{"formula": "MgBeGe₂P₄", "sg": "C2, monoclinic", "xc": "r2SCAN meta-GGA", "optical absorption threshold at 10 per micron [eV]": 2.459, "spectral reflectance at 589 nm [%]": 32.65, "n(589 nm)": 3.658, "extinction coefficient at 589 nm": 0.160, "n(193 nm)": 1.790, "extinction coefficient at 193 nm": 2.729}
{"formula": "SrCu₃Ge₂", "sg": "P6₃/mmc, hexagonal", "case": "neutral Ge vacancy (VGe), 36-site supercell, all Δμ = 0 relative to the elemental phases", "xc": "r2SCAN meta-GGA", "remark": "doubtful", "energy of formation [eV]": 1.2}
{"formula": "Ca₂AlBiO₆", "sg": "P2₁/c, monoclinic", "case": "Sn atom occupying a Bi lattice site (SnBi), 1/4 substitution", "xc": "GGA-PBEsol", "computed gap between the highest occupied and lowest unoccupied levels [eV]": 0.000}
{"formula": "Ti2Pd3Ag", "sg": "P4mm", "case": "Zn substituting for Ag, 1 in 4", "xc": "MACE-MPA-0 (machine-learned potential)", "substitutional energy [eV]": -0.5}
{"formula": "Mn₃Fe₄", "sg": "C2/m, monoclinic", "case": "(100)-oriented surface, 8.0 Å thick", "xc": "HISS", "computed bandgap [eV]": 0.0}
{"formula": "aluminum sulfide (Al₂S₃)", "sg": "C2/m, monoclinic", "case": "neutral Al vacancy (VAl) (6-fold site), 60-atom cell, Al-rich growth conditions", "xc": "GGA-PBEsol", "remark": "doubtful", "energy of formation [eV]": 5.8}
{"formula": "Co4Ni3Cu3", "sg": "P3m1", "case": "Pt substituting for Ni (site 1 of 3), 16.7% Pt", "xc": "DFT-LDA", "DOS within ~0.4 eV of EF [states/eV per atom]": 1.037, "near-EF spin polarization [%]": -53.76, "cell spin magnetic moment [μ_B]": 15.52, "highest spin moment of any atom [μ_B]": 1.653}
{"formula": "CuNb2O6", "sg": "P-1", "case": "(100) surface, 14.6 Å film", "xc": "PBEsol+U", "remark": "not the ground state", "highest spin moment of any atom [μ_B]": 0.693}
{"formula": "Si5Ge4Sn", "sg": "Cm", "case": "C substituting for Sn, 1 in 5", "xc": "HSE06 hybrid DFT", "computed widest gap in the density of states around EF [eV]": 0.888, "computed gap between the highest occupied and lowest unoccupied levels [eV]": 0.888}
{"formula": "Ga₅SnP₂As₂Sb₂", "sg": "Cm, monoclinic", "case": "long dopant–dopant distance", "xc": "GGA-PBEsol", "energy of the pair relative to the two isolated defects [eV]": -0.104}
{"formula": "GaAl₄P₄As", "sg": "Imm2, orthorhombic", "case": "(100)-oriented surface, 7.8 Å thick", "xc": "DFT-LDA", "E_vac − E_CBM [eV]": 4.5}
{"formula": "CdZn₄S₂Te₃", "sg": "Cm, monoclinic", "case": "neutral Zn vacancy (VZn) (site 1 of 4), 30-atom supercell", "xc": "WC", "computed widest gap in the density of states around EF [eV]": 0.767, "computed gap between the highest occupied and lowest unoccupied levels [eV]": 0.000}